Simulation summary

## anatase TiO2, interstitial chromium (Cr_i) diffusion, path: the lowest for long-range travel, charge +3
r2SCAN meta-GGA results
remark: a rival form or path lies close; not checked against measurements
migration volume (positive if pressure raises the barrier): -0.7 Å³

## alpha-quartz GeO2 (space group P3121), interstitial indium (In_i) diffusion, path: the lowest for long-range travel along one line, charge +3
HSE06 hybrid DFT results
remark: a rival form or path lies close; an unconfirmed saddle; not checked against measurements
migration volume (positive if pressure raises the barrier): 4.0 Å³
slope of the migration barrier with tensile biaxial strain in the (001) plane: -32 meV/%
slope of the migration barrier with tensile strain under uniaxial stress along [100] (minimum over orientations): -49 meV/%
slope of the migration barrier with tensile strain under uniaxial stress along [100] (maximum over orientations): 10 meV/%

## rhombohedral LaAlO3 (space group R-3c), interstitial ruthenium (Ru_i) diffusion, path: the lowest for long-range travel, charge +1
r2SCAN meta-GGA results
remark: rough, as the host's stress is far from linear; a rival form or path lies close; an unconfirmed saddle; depends on the cell's size; not checked against measurements
migration volume (positive if pressure raises the barrier): 4.8 Å³

## CaF2 (space group Fm-3m), Ni migration by the vacancy mechanism, path: the lowest for long-range travel, on Ca's site, paired with a vacancy of Ca, charge -2
HSE06 hybrid DFT results
remark: a rival form or path lies close; not checked against measurements
migration volume (positive if pressure raises the barrier): 12.7 Å³

## W (space group Im-3m), vacancy-mediated palladium diffusion on the tungsten sublattice, path: the lowest for long-range travel
RPBE results
remark: the same calculation in PBEsol missed its lab check
migration volume (positive if pressure raises the barrier): 1.1 Å³
slope of the migration barrier with tensile biaxial strain in the (110) plane (minimum over orientations): -98 meV/%
slope of the migration barrier with tensile biaxial strain in the (110) plane (maximum over orientations): 49 meV/%
slope of the migration barrier with tensile strain under uniaxial stress along [100]: -9 meV/%